* Si8CGe7 (space group Amm2), +2% uniaxial strain along [100]: PET-MAD-S 1.6 (machine-learned potential) E_strained − E_unstrained 3.181 meV/atom, stress along the uniaxial loading direction (positive for tension) 2.565 GPa
* Al4P2AsSb (space group Pmm2), -2% uniaxial strain along [010]: SevenNet-l3i5 (machine-learned potential) E_strained − E_unstrained 2.604 meV/atom, stress along the uniaxial loading direction (positive for tension) -1.755 GPa
* Cd2HgZnSe4 (space group Cm, monoclinic), +2% biaxial strain in the (001) plane: PET-OMat-S (machine-learned potential) E_strained − E_unstrained 4.228 meV/atom, average of the two in-plane principal stresses (tension taken as positive) 1.171 GPa
* HfO2 (space group Pca21), +3% uniaxial strain along [100]: CHGNet 0.3.0+D3(BJ) (machine-learned potential) E_strained − E_unstrained 6.595 meV/atom, stress along the uniaxial loading direction (positive for tension) 5.653 GPa
* GeSi2 (space group I-4m2, tetragonal), +1% biaxial strain in the (001) plane: SCAN E_strained − E_unstrained 2.172 meV/atom, average of the two in-plane principal stresses (tension taken as positive) 1.683 GPa
* ScZnAlO4 (space group R3m, rhombohedral), -2.4% biaxial strain in the (0001) plane: rigid-ion Morse (force field) E_strained − E_unstrained 12.39 meV/atom, average of the two in-plane principal stresses (tension taken as positive) -8.111 GPa
* Ru5CuAl6 (space group Cmmm, orthorhombic), -3.6% uniaxial strain along [001]: PET-OMAD-S (machine-learned potential) E_strained − E_unstrained 11.59 meV/atom, stress along the uniaxial loading direction (positive for tension) -8.082 GPa
* Ga6NP5 (space group C222, orthorhombic), +1.2% biaxial strain in the (001) plane: GFN1-xTB (tight binding) E_strained − E_unstrained 2.009 meV/atom, average of the two in-plane principal stresses (tension taken as positive) 1.268 GPa
* FePt2Ni (space group P4/mmm), +2.4% uniaxial strain along [001], other dimensions held: MACE-MPA-0 (machine-learned potential) E_strained − E_unstrained 6.395 meV/atom, stress along the uniaxial loading direction (positive for tension) 6.293 GPa
* ZB GaAs, -1.2% biaxial strain in the (110) plane: PET-MAD-S 1.6 (machine-learned potential) E_strained − E_unstrained 2.995 meV/atom, average of the two in-plane principal stresses (tension taken as positive) -1.752 GPa
* Cu2GaAlO4 (space group C2/m, monoclinic), -1.5% biaxial strain in the (001) plane, other dimensions held: GGA-PBE E_strained − E_unstrained 8.682 meV/atom
* kesterite Cu2ZnSnSe4 (space group I-4), +2% uniaxial strain along [110], other dimensions held: PET-OMAD-S (machine-learned potential) E_strained − E_unstrained 2.793 meV/atom, stress along the uniaxial loading direction (positive for tension) 1.950 GPa